Simulation summary

- L12 TiIr3 (#221), Mo_Ir defect, 1/24 substitution: HSE06 N(E) within ~0.4 eV of E_F 0.504 states/eV per atom
- CoPS (1 0 0) surface (#29), d_slab = 8.0 Å: r²SCAN ionization potential (IP) 5.20 eV